First-principles data

compound; space group; method; result
SrAl2Ge2; P-3m1, No. 164; DFT (r2SCAN); "states at the Fermi level per eV per atom of its element (Sr 4d) 0.049; states at the Fermi level per eV per atom of its element (Al 3p) 0.020; states at the Fermi level per eV per atom of its element (Ge 4s) 0.006; states at the Fermi level per eV per atom of its element (Ge 4p) 0.051"
CuGa3P2Se2; P-4m2, No. 115; DFT (r2SCAN); "electrons per atom (filled shells, Cu 3d) 9.8; band centre from the valence band top (filled shells, Cu 3d) -1.84 eV; electrons per atom (filled shells, Ga 4s) 1.0; band centre from the valence band top (filled shells, Ga 4s) -7.93 eV; electrons per atom (filled shells, Ga 4p) 1.8; electrons per atom (filled shells, P 3p) 3.7"
Ti6InSi; P-6m2, No. 187; DFT (r2SCAN); "states at the Fermi level per eV per atom of its element (Ti 3d) 0.72; states at the Fermi level per eV per atom of its element (In 5s) 0.006; states at the Fermi level per eV per atom of its element (In 5p) 0.29; states at the Fermi level per eV per atom of its element (Si 3p) 0.19"
Na2FeSnF6; P1, No. 1; r2SCAN+U; "hole mass (at 21° from [11−1]) 14 m_e; hole mass (at 24° from [1−1−1]) 33 m_e"
TaNi6Zn; P4/mmm; DFT (r2SCAN); "shear modulus 98.4 GPa; Young's modulus 257 GPa; Poisson ratio 0.30; density 10.8 g/cm³; hydrostatic bulk modulus 218 GPa; universal anisotropy index 0.96"
La2TiAu3Al4; P-4m2, No. 115; DFT (r2SCAN); resistivity times mean free path along worst axis 54.8 ×10⁻¹⁶ Ω m²
Sc2Cu2P3; C2/m; DFT (r2SCAN); "sunlight absorbed by an opaque piece 52 %; daylight through a 10 nm film 25 %; width of hyperbolic range 0.00 eV; mean interband ε2 from 800 to 2500 nm 18"
Y4Ge2SeS; P2/m, No. 10; DFT (r2SCAN); formation energy -1.65 eV/atom
Y4CuAu3; Pmm2, No. 25; DFT (r2SCAN); "unscreened plasma energy of free electrons 3.57 eV; least unscreened plasma energy over polarisations 3.04 eV; lowest plasmon 12.51 eV; plasmonic quality −ε1/ε2 at 633 nm 0.72; sunlight absorbed by an opaque piece 37 %; daylight through a 10 nm film 39 %"
Ca3Au8Bi; P3m1, No. 156; DFT (r2SCAN); "plasma frequency 3.41 eV; rms Fermi velocity 5.52 ×10⁵ m/s; resistivity times mean free path 24.7 ×10⁻¹⁶ Ω m²; lowest plasma frequency 3.16 eV; highest plasma frequency 3.53 eV; resistivity times mean free path along best axis 22.6 ×10⁻¹⁶ Ω m²"
BaMgCo2F8; P-1, No. 2; r2SCAN+U; largest spin moment within a sphere 2.58 μB
strontium hydroxide; Pnma, No. 62; DFT (r2SCAN); "elastic constant (C44) 14.9 GPa; elastic constant (C55) 22.3 GPa; elastic constant (C66) 20.6 GPa"